Computed values

Calculations on ordered Si₀.₅Ge₀.₅ (space group R3m) with r2SCAN yield a hole effective mass (harmonic mean over directions) of 0.190 mₑ.

With PBE, we obtain for As2O2Te (space group R3m) (remark: doubtful) a hole effective mass (harmonic mean over directions) of 0.159 mₑ.

With PBE, we obtain for ZrOSe (space group P4̄m2) (remark: doubtful: it relaxed to a cell whose proportions differ from the given one's by over 8%) a hole effective mass (harmonic mean over directions) of 0.573 mₑ.

Calculations on Bi₄K₂S₇ (space group C2/c) with WC (remark: doubtful) yield a hole effective mass (harmonic mean over directions) of 1.812 mₑ.

With WC, we obtain for YInN2 (space group P4/nmm) a hole effective mass (harmonic mean over directions) of 0.706 mₑ.

Calculations on ordered BaHf₀.₅Zr₀.₅O₃ (space group Fm3̄m) with PBEsol (remark: doubtful) yield a hole effective mass (harmonic mean over directions) of 1.162 mₑ.

With r2SCAN, we obtain for Al₅InN₆ (space group P3m1) a hole effective mass (harmonic mean over directions) of 0.816 mₑ.

Calculations on AlGa₅N₆ (space group R3) (+0.5% uniaxial strain along [0001]) with PBEsol yield a hole effective mass (harmonic mean over directions) of 0.533 mₑ, a strain-induced change in total energy of 0.285 meV per atom and a stress along the uniaxial loading direction (positive for tension) of 1.724 GPa.

Calculations on AlBN2 (space group P3m1) (at 4 GPa) with PBE yield a hole effective mass (harmonic mean over directions) of 0.833 mₑ.

Calculations on MgZnW2O8 (space group P2) (-1.2% uniaxial strain along [001]) with PBE yield a hole effective mass (harmonic mean over directions) of 2.288 mₑ.

With PBEsol, we obtain for Al₂InF₉ (space group P4/mmm) a hole effective mass (harmonic mean over directions) of 2.808 mₑ.

With rSCAN, we obtain for GaScCu₂O₄ (space group P3̄m1) (remark: doubtful) a hole effective mass (harmonic mean over directions) of 1.296 mₑ.

Calculations on Mg3ZnCd2S3Se3 (space group Cm) with PBE yield a hole effective mass (harmonic mean over directions) of 0.414 mₑ.

Calculations on trigonal Se (space group P3₁21) (-1% uniaxial strain along [11-20]) with r²SCAN+D3(BJ) (remark: doubtful) yield a hole effective mass (harmonic mean over directions) of 0.384 mₑ. Measurements on unstrained Se (trigonal, P3121) find a hole mass of 1.4 m_e (density-of-states).

Calculations on α-NaS (-3% uniaxial strain along [1-100]) with PBE+D4 yield a hole effective mass (harmonic mean over directions) of 1.044 mₑ.

With PBEsol, we obtain for ordered In₀.₂₅Ga₀.₂₅Al₀.₅N (space group P6̄m2) (at 6 GPa) a hole effective mass (harmonic mean over directions) of 0.587 mₑ.

Calculations on Al5InGa2Sb2As6 (space group Pm) with RPBE yield a hole effective mass (harmonic mean over directions) of 0.298 mₑ.

Calculations on ordered CdSn₀.₅Si₀.₅O₃ (space group R3) (-1.2% biaxial strain in the (10-10) plane) with AM05 (remark: doubtful) yield a hole effective mass (harmonic mean over directions) of 2.250 mₑ.

With PBEsol, we obtain for alpha-SnWO₄ (-2.4% biaxial strain in the (010) plane) a hole effective mass (harmonic mean over directions) of 0.857 mₑ, a strain-induced change in total energy of 10.13 meV per atom and a mean in-plane normal stress in the tension-positive convention of -4.945 GPa.

Calculations on Y2CdSe4 (space group Fd-3m) (at 2 GPa) with TASK yield a hole effective mass (harmonic mean over directions) of 0.464 mₑ.

With PBEsol, we obtain for WZrO₅ (space group I4mm) (remark: doubtful) a hole effective mass (harmonic mean over directions) of 1.561 mₑ.

With PBE, we obtain for K2Te (space group Fm-3m) (remark: doubtful) a hole effective mass (harmonic mean over directions) of 2.520 mₑ.

Calculations on BiLiO₃ (space group C2/c) with LDA (remark: doubtful) yield a hole effective mass (harmonic mean over directions) of 2.888 mₑ.

Calculations on ordered Sn₁.₅Ge₀.₅SiN₄ (space group Pm) with revPBE (remark: doubtful) yield a hole effective mass (harmonic mean over directions) of 2.597 mₑ.